Computed values

HSE06 gives BaCa2MgSi2O8 (P-3, trigonal) a calculated band gap of 6.93 eV.
an optimally tuned hybrid with spin-orbit coupling predicts that ordered GaAs0.25P0.75 (P-43m, cubic) has a calculated band gap of 1.96 eV. Experimentally, GaAs0.25P0.75 (alloy, F-43m) has a band gap of 2.12 eV (300 K, indirect, single-crystal epitaxial film, optical measurement).
r2SCAN predicts that double perovskite LiLa2RuO6 has a calculated band gap of 1.28 eV.
an optimally tuned hybrid with spin-orbit coupling predicts that ZnSe has a calculated band gap of 2.83 eV. When it is measured, the band gap is 2.69 eV.
r2SCAN0 gives Ba8LaZr7O24 (Pm-3m, cubic) a calculated band gap of 0.00 eV.
r2SCANh predicts that Bi7FeGa16S32 (I4, tetragonal) has a calculated band gap of 1.75 eV.
HSE06 predicts that Na2Cr2O7 (P-1, triclinic) has a calculated band gap of 4.08 eV.
HSE06 gives V15Si8O52(AsO4) (R3, rhombohedral) a calculated band gap of 3.91 eV.
r2SCAN gives Zr2TiN3 (P-3m1, trigonal) a calculated band gap of 0.00 eV.
HSE06 predicts that Be2Sn2AsP3 (C2, monoclinic) has a calculated band gap of 1.48 eV.
B3LYP gives LaIn7Ga24O48 (Cm) a calculated band gap of 3.59 eV.
HSE06 predicts that LaIn3S6 (P21/m, monoclinic) has a calculated band gap of 1.91 eV.